1. β-Si3N4(0001) with 6.0 NH2/nm² and 6.0 NH/nm², loss peak (mostly the bend of NH bonded to two Si) in the infrared difference spectrum (after less before, reacting groups only, field normal to the surface, 20 cm-1 line width) of the step N-H* + HfCl4 → N-HfCl3* + HCl, cell area 1.5 nm²: r2SCAN+rVV10 (remark: not checked against measurements; the product may have lower forms) IR band strength lost per cell, taken as that of one line with the same peak amplitude 31 km/mol
2. hydroxylated m-HfO2(001) surface at a bridging OH coverage of 7.6 nm⁻², loss peak (mostly the O-H stretch of hydrogen-bonded OH bonded to two Hf) in the infrared difference spectrum (after less before, reacting groups only, field normal to the surface, 20 cm-1 line width) of the step O-H* + O-MoO2Cl* → (O)2MoO2* + HCl (earlier: MoO2Cl2 binds at O-H and loses Cl as HCl), cell area 1.1 nm²: r2SCAN+rVV10 (remark: not checked against measurements; the product may have lower forms) IR band strength lost per cell, taken as that of one line with the same peak amplitude 2.4 km/mol